DFT results

Task: estimate the G₀W₀@HSE06, with spin-orbit coupling where it matters, averaged at 300 K, over all directions result for ordered In$_{0.8}$Ga$_{0.2}$As (space group I$\bar{4}$m2) (start: HSE06, carriers: electrons).
Answer: mean electron mass by G0W0 0.04 mₑ

Task: estimate the G₀W₀@r2SCAN, with spin-orbit coupling where it matters, averaged at 300 K, over all directions result for Ba$_{2}$(SO$_{4}$)$_{2}$·H$_{2}$O (space group P3$_{1}$) (start: r²SCAN, carriers: electrons).
Answer: mean electron mass by G0W0 0.55 mₑ